First-principles data

We ran r²SCAN+rVV10 on a free-standing (-111) slab of monoclinic (P21/c) Hf0.5Zr0.5O2 with 8 cation layers (clean slab, Hf planes alternating with Zr planes, in-plane lattice optimized, areas referred to the as-cut slab) (remark: not checked against measurements) and found that its average nearest-neighbour bond length in cation plane 7 starting from the higher-vacuum-level face is 2.131 Å and its average nearest-neighbour bond length in cation plane 8 starting from the higher-vacuum-level face is 2.110 Å.
We ran ωB97X-D3(BJ) on gaseous SnMe3(OCH2CF3)⁻ (doublet, anion of: trimethyl(2,2,2-trifluoroethoxo)tin) (remark: the ion is at best metastable) and found that its Sn partial atomic charge (Hirshfeld) is 0.31 e, its least positive q_Hirshfeld on one Me ligand is -0.28 e, its most positive methyl ligand charge (Hirshfeld) is -0.23 e, its Hirshfeld charge on the 2,2,2-trifluoroethoxo ligand is -0.55 e, its Hirshfeld ρs(Sn) is 0.56 and its min. Hirshfeld spin pop., single CH3 ligand is 0.02.
We ran r2SCAN on a Zr_Si center in zinc-blende SiGe (chemically ordered alloy, most stable configuration at every charge state) (remark: not checked against measurements) and found that its lowest principal elastic dipole moment at charge 0 (positive sign: defect expands the lattice) is -6.8 eV, its middle principal value of the elastic dipole tensor Pij at q = 0 (positive = expands the crystal) is 9.7 eV and its elastic dipole tensor, max. principal value (q = 0, > 0 for expansion) is 9.7 eV.
We ran HSE06 on r²SCAN geometries on an O atom (bonded to 4 Zn at 1.93 to 1.98 Å) in a-InGaZnO (In:Ga:Zn = 1:1:4) (quenched structure 2, no defects) (remark: such values missed their lab check; a learned potential made the glass) and found that its C_Q (e²qQ/h) of ¹⁷O is -2.34 MHz.